DFT results

r²SCAN+rVV10 predicts that the etch step (*N)2(*NH)SiF + H2O(g) → (*N)2SiF(OH)···*NH2 (H2O adding across the Si-N back bond (to *NH)) on amorphous Si3N4 with 4.3 × 10¹⁴ F/cm² and 4.3 × 10¹⁴ NH/cm² (at the Si initially bonded to F (1.59 Å) and three N (1.69, 1.80 and 1.84 Å), 1.16 nm² cell) (remark: one patch of a glass that a learned potential made; one site of one small amorphous model; the surface is metastable, as it has a lower form) has an E_HOMO (slab, before reaction, vs. vacuum) of -6.24 eV, an E_LUMO − E_vac of the slab before reaction of -2.20 eV, an out-of-plane dipole change per cell at the transition state (relative to the surface before reaction, positive outwards) of 0.18 e Å and a q_Hirshfeld(reacting Si, TS) of 0.54 e.
r²SCAN+rVV10 predicts that the etch step HF(g) → F (on 1 Ga) + H (on 1 O) (HF splitting its H-F bond, starting over Ga and O) on hydroxylated β-Ga2O3(010) with 5.8 terminal and 5.8 bridging OH per nm² (simulation cell of 1.37 nm²) has an E_HOMO (slab, before reaction, vs. vacuum) of -6.92 eV, an E_LUMO − E_vac of the slab before reaction of -3.52 eV and an out-of-plane dipole change per cell at the transition state (relative to the surface before reaction, positive outwards) of -0.14 e Å.
r²SCAN+rVV10 gives the reaction N-AlH2(NMe3)* + NH3 → N-AlH(NH2)(NMe3)* + H2 (co-reactant's ligand exchange; following N-H* + AlH3(NMe3) → N-AlH2(NMe3)* + H2; the grafted Al is bonded to one N and two NH2 of the surface) on AlN(10-10), with one NH2 on each top Al and one H on each top N (0.93 nm² cell) a pre-reaction HOMO level of the slab relative to E_vac of -4.68 eV and a vacuum-referenced LUMO level of the slab prior to the reaction of -0.62 eV.
r²SCAN+rVV10 gives the reaction O-H* + InMe3 → O-InMe2* + CH4 (first ligand exchange) on hydroxylated α-Al2O3(0001), with 5.1 terminal OH and 5.1 bridging OH per nm² (1.37 nm² cell) a pre-reaction HOMO level of the slab relative to E_vac of -7.48 eV, a vacuum-referenced LUMO level of the slab prior to the reaction of -1.76 eV and a surface-normal dipole of the simulation cell at the TS minus that of the surface before reaction (positive outwards) of 0.40 e Å.
r²SCAN+rVV10 predicts that the reaction SiH2(g) + CH3* → CH2(SiH3)* (insertion in a surface bond) at a surface Si atom on otherwise hydrogen-covered (11-20) face of 4H-SiC (hydrogen attached to an adjacent carbon atom, in-plane cell area 1.07 nm²) (remark: its k-points omit Γ, so the gap may be too wide) has a pre-reaction HOMO level of the slab relative to E_vac of -5.49 eV and a vacuum-referenced LUMO level of the slab prior to the reaction of -1.54 eV.
r²SCAN+rVV10 gives the etch step (*O)SiCl3 + HCl(g) → *OH + SiCl4(g) (HCl breaking the last Si-O back bond; once the site has reacted with 1 HCl) on α-quartz SiO2(0001) with a geminal silanol density of 9.7 nm⁻² (simulation cell of 1.44 nm²) an E_HOMO (slab, before reaction, vs. vacuum) of -8.04 eV, an E_LUMO − E_vac of the slab before reaction of -1.72 eV and an out-of-plane dipole change per cell at the transition state (relative to the surface before reaction, positive outwards) of -0.15 e Å.
r²SCAN+rVV10 gives the reaction O-H* + Zr(OMe)4 → O-Zr(OMe)3* + MeOH (first ligand exchange) on monoclinic ZrO2(-111) bearing 4.5 bridging OH per nm² (hydroxylated) (in-plane supercell area of 1.33 nm²) a highest occupied level of the slab relative to the vacuum level after the reaction and removal of any gaseous product of -6.11 eV, a slab LUMO energy relative to vacuum after the reaction step (any gaseous product removed) of -1.67 eV and an outward dipole moment change Δμ per cell after the reaction step, relative to the surface before it, excluding any gas-phase product of 0.31 e Å.
r²SCAN+rVV10 predicts that the etch step CH3F(g) → CH3 (on 1 O) + F (on 3 Y) (CH3F breaking its C-F bond) on clean (111) face of Y2O3 in the bixbyite structure (simulation cell of 1.94 nm²) has an E_HOMO (slab, before reaction, vs. vacuum) of -5.72 eV, an E_LUMO − E_vac of the slab before reaction of -2.22 eV and an out-of-plane dipole change per cell at the transition state (relative to the surface before reaction, positive outwards) of 0.35 e Å.
r²SCAN+rVV10 gives the etch step F2(g) → F (on a further Si and a further Si) + F (on the site's own Si), with the surface's Si-Si parted (the first reaction of F2 near the Si-Si dimer bond of (*Si)2(*SiH)SiH; biaxially strained by +2%) on Si(100)-(2×1), with one H on each dimer atom (1.23 nm² cell) (remark: its k-points omit Γ, so the gap may be too wide) an E_HOMO (slab, before reaction, vs. vacuum) of -5.44 eV and an E_LUMO − E_vac of the slab before reaction of -3.79 eV.
r²SCAN+rVV10 predicts that the reaction InCl(g) → InCl* (adsorption of a growth species) on clean InP(001)-(2×4) mixed-dimer reconstruction (in-plane supercell area of 2.77 nm²) (remark: its k-points omit Γ, so the gap may be too wide) has a slab HOMO level before adsorption, relative to the vacuum level of -4.67 eV, a lowest unoccupied state of the slab without the adsorbate, relative to E_vac of -3.30 eV, a top of the occupied states of the slab with the molecule adsorbed, relative to vacuum of -4.81 eV and a lowest unoccupied level of the slab with the molecule adsorbed, relative to vacuum of -3.59 eV.
r²SCAN+rVV10 gives the etch step H(g) → H (on the site's own Ge), with the surface's Ge-Ge parted (the first reaction of H• near the Ge-Ge chain bond of (*Ge)(*GeH)2GeH) on Ge(110):H (1 H per top Ge) (simulation cell of 1.36 nm²) (remark: its k-points omit Γ, so the gap may be too wide) an E_HOMO (slab, before reaction, vs. vacuum) of -4.97 eV and an E_LUMO − E_vac of the slab before reaction of -2.84 eV.
r²SCAN+rVV10 predicts that the etch step (*Si)GeF3 + HF(g) → *SiH + GeF4(g) (HF breaking the last Ge-Si back bond; once the site has reacted with 2 HF) on Si0.5Ge0.5(100)-(2×1), with one H on each dimer atom (at the Ge that starts bonded to F at 1.73, F at 1.75, F at 1.75 and Si at 2.39 Å, whose 2.39 Å bond breaks, 1.22 nm² cell) (remark: its k-points omit Γ, so the gap may be too wide; may include the relief of strain in an etched pit; one random arrangement of the alloy) has a highest occupied energy level of the slab relative to vacuum after the reaction step and removal of any gaseous product of -5.09 eV and a lowest unoccupied energy level of the slab relative to vacuum after the reaction step and removal of any gaseous product of -3.26 eV.
r²SCAN+rVV10 gives the etch step *GaCl + Cl2(g) → *GaCl-Cl + Cl (on 1 As), where Cl is shared with Ga (Cl2 splitting its Cl-Cl bond; once the site has reacted with 1 Cl2) on clean GaAs(110) surface (simulation cell of 1.35 nm²) (remark: its k-points omit Γ, so the gap may be too wide) an E_HOMO (slab, before reaction, vs. vacuum) of -5.94 eV and an E_LUMO − E_vac of the slab before reaction of -4.24 eV.
r²SCAN+rVV10 predicts that the reaction AlCl3 → AlCl2* + Cl* (dissociative adsorption) on TiO2(101) (anatase), bare (in-plane supercell area of 1.16 nm²) has a pre-reaction HOMO level of the slab relative to E_vac of -7.86 eV, a vacuum-referenced LUMO level of the slab prior to the reaction of -4.97 eV and a change in the supercell's outward dipole moment upon forming the adsorbed products from the surface before the step of -0.56 e Å.
r²SCAN+rVV10 gives the etch step (*N)(*O)2Si(OH) + H2O(g) + H2O(g) → (*N)(*O)Si(OH)2 + *OH + H2O(g) (H2O breaking the Si-O back bond, with a second H2O as the proton's relay) on amorphous Si2N2O with 1.7 × 10¹⁴ NH2/cm², 3.4 × 10¹⁴ OH/cm² and 3.4 × 10¹⁴ NH/cm² (Si site with initial Si-O bond lengths of 1.62, 1.63 and 1.63 Å and Si-N of 1.71 Å, cleavage of the 1.63 Å bond, 1.18 nm² surface cell) (remark: one patch of a glass that a learned potential made; one site of one small amorphous model; the surface is metastable, as it has a lower form) an E_HOMO (slab, before reaction, vs. vacuum) of -5.76 eV and an E_LUMO − E_vac of the slab before reaction of -1.30 eV.
r²SCAN+rVV10 predicts that a neutral Mg atom on Al's site in bare AlN (11-20) surface (in-plane supercell area of 1.07 nm²) (remark: its k-points omit Γ, so the gap may be too wide) has a slab HOMO w.r.t. the vacuum level, Mg in the top atomic plane of -5.46 eV, an E_LUMO − E_vac of the slab with Mg in the topmost atomic layer of -4.74 eV, a top of the occupied states of the slab with Mg in the second atomic layer, relative to vacuum of -5.77 eV and a lowest unoccupied level of the slab with magnesium in the second atomic layer, relative to vacuum of -5.31 eV.
r²SCAN+rVV10 gives the reaction O-H* + SiH2(NHtBu)2 → O-SiH2(NHtBu)* + tBuNH2 (first ligand exchange) on hydroxylated m-HfO2(-111) slab carrying 2.3 terminal OH and 2.3 bridging OH groups per square nanometre (in-plane supercell area of 1.31 nm²) a pre-reaction HOMO level of the slab relative to E_vac of -7.02 eV, a vacuum-referenced LUMO level of the slab prior to the reaction of -2.18 eV, a highest occupied level of the slab relative to the vacuum level after the reaction and removal of any gaseous product of -6.20 eV and a slab LUMO energy relative to vacuum after the reaction step (any gaseous product removed) of -1.60 eV.
r²SCAN+rVV10 gives the etch step *GaF + *NH + HF(g) + HF(g) → *GaF-F + *NH-H + HF(g) (HF splitting its H-F bond over GaF and NH, with a second HF as the proton's relay) on GaN(10-10) with each surface Ga terminated by one F and each surface N by one H (simulation cell of 0.99 nm²) an E_HOMO (slab, before reaction, vs. vacuum) of -8.09 eV, an E_LUMO − E_vac of the slab before reaction of -5.20 eV, a highest occupied energy level of the slab relative to vacuum after the reaction step and removal of any gaseous product of -8.24 eV and a lowest unoccupied energy level of the slab relative to vacuum after the reaction step and removal of any gaseous product of -5.41 eV.
r²SCAN+rVV10 predicts that the reaction O-H* + SiCl4 → O-SiCl3* + HCl (first ligand exchange) on hydroxylated wurtzite-phase ZnO(0001) surface, with 5.6 bridging OH per nm² (in-plane supercell area of 1.08 nm²) (remark: the polar slab has an unscreened field) has a pre-reaction HOMO level of the slab relative to E_vac of -4.21 eV and a vacuum-referenced LUMO level of the slab prior to the reaction of -2.68 eV.